DFT results

crystal; space group; theory; largest transfer integral within the frontier d-band manifold [eV]; frontier d-level spread [eV]; frontier d-band width [eV]; dimension of the network formed by the dominant hoppings tij
CuCd2(PO4)2; No. 2; PBEsol; 0.029; 0.00; 0.21; 2
Cu(IO3)2; No. 11; PBEsol; 0.017; 0.00; 0.30; 3